DFT results

tetragonal MgNiIn4 (P4/mmm, No. 123)
functional: r²SCAN+rVV10
G: 27 GPa
modulus of elasticity: 70 GPa